We ran r2SCAN+rVV10 on La6SbTe3S2 (space group C2/m) and found that its real dielectric function ε_1(633 nm) is 2.9 and its ε_2 at 633 nm is 2.6. We ran r2SCAN+rVV10 on BaUI6 (space group Cc) and found that its m_h at 17° to the (100) plane normal is 22 m0 and its valence-band hole effective mass at an angle of 17° to c is 42 m0. When orthorhombic Ag8SiS6 is calculated with r2SCAN, the density of states effective mass for electrons is 0.24 m0, the effective DOS N_c (T = 300 K) is 3e+18 cm^-3, the ΔE to next CB is 0.91 eV, the hole eff. mass is 2.6 m0, the hole DOS effective mass is 2.5 m0 and the effective density of states in the valence band at 300 K is 9.8e+19 cm^-3. We ran r2SCAN with spin–orbit coupling on Ag3Bi3GeS8 (space group R-3m) and found that its valence-band spin splitting Δ_v is 0.00 meV, its linear spin-splitting coefficient for holes is 0.00 eV Å, its conduction-band spin splitting is 0.00 meV and its linear spin-splitting coefficient of the conduction band is 0.00 eV Å. We ran r2SCAN+rVV10 on ordered GeTe0.75Se0.25 (space group R3m) and found that its effective mass of electrons is 0.34 m0. We ran r2SCAN with spin–orbit coupling on SrZrCl6 (space group R-3) and found that its r2SCAN E_g w/ SOC is 4.01 eV. We ran r2SCAN on Ta3Rh4In (space group Pmma) and found that its In 5p orbital occupancy per atom is 2.4 and its mean energy of the filled indium 5p states measured from the Fermi level is -3.80 eV. When K2Li2TiS4 (space group P42/mcm) is calculated with HSE06, the computed smallest direct band-gap energy E_g,dir is 3.25 eV and the computed energy gap including spin-orbit interaction is 3.25 eV. When Zr5TiIr6 (space group C2/m) is calculated with r2SCAN, the Fermi-level DOS including spin-orbit effects is 0.35 per eV per atom and the cohesive energy E_c including the spin-orbit interaction is 6.88 eV/atom. We ran r2SCAN on Ti5Ru4Zn (space group P4/mmm) and found that its ε_2 at 3 eV excluding the intraband (Drude) term is 25 and its ε_2 at 5 eV excluding the intraband (Drude) term is 13. When NaTlReF6 (space group P-31c) is calculated with HSE06, the computed smallest direct band-gap energy E_g,dir is 4.16 eV. When PdPt14Al (space group Amm2) is calculated with r2SCAN, the Pd 4d orbital occupancy per atom is 9.3, the mean energy of the filled palladium 4d states measured from the Fermi level is -3.02 eV, the Pt 5d orbital occupancy per atom is 8.9, the mean energy of the filled platinum 5d states measured from the Fermi level is -3.40 eV, the Al 3p orbital occupancy per atom is 2.1 and the mean energy of the filled aluminum 3p states measured from the Fermi level is -4.86 eV.